Calculated properties

1. α-cristobalite SiO2(101) with 4.9 single silanols per nm², band of the O-H stretch of hydrogen-bonded OH bonded to Si (2 modes per cell) at the reacting site before the step Hf-O-H* + SiH(NMe2)3 → Hf-O-SiH(NMe2)2* + HNMe2 (earlier: HfCl4 binds at O-H and loses Cl as HCl, then H2O replaces the grafted group's Cl with OH, releasing HCl (three times)), 1.6 nm² cell: DFT (PBEsol) (remark: such values missed their lab check in r2SCAN+rVV10) harmonic band position averaged over modes with intensities as weights 3069 cm^-1
2. otherwise H-saturated Si(110) surface, band of the Si-H stretch of SiH bonded to Ge and two Si (one mode per cell) at the reacting site after the step GeH4(g) → GeH3* + H* (at two bonded surface atoms (bare Ge and bare Ge)), 1.3 nm² surface cell: rev-vdW-DF2 (remark: the product may have lower forms) harmonic vibrational frequency 2072 cm^-1
3. H/Si$_{0.5}$Ge$_{0.5}$(001)-(2×1) (covered except at the reacting site), band of the antisymmetric Ge-H stretch of GeH3 bonded to Si (4 modes per cell) at the reacting site after the step Ge2H6(g) → GeH3* + GeH3* (at the two atoms of one dimer (bare Si and bare Si)), 2.5 nm² surface cell: rev-vdW-DF2 (remark: the product may have lower forms) harmonic band position averaged over modes with intensities as weights 2062 cm^-1
4. diamond (carbon), hydrogen–magnesium defect pair ($\mathrm{H_{i}}$–$\mathrm{Mg_{C}}$), charge 0, Cs symmetry, local vibrational mode: the 2nd highest of 2, a bend or wag of H across its bond to C: DFT (r2SCAN) (remark: may depend on the cell's size and k-points) harmonic frequency 1424 cm^-1, harmonic LVM frequency ω with ¹³C instead of ¹²C at one C neighbor 1.04 Å from the defect H atom 1409 cm^-1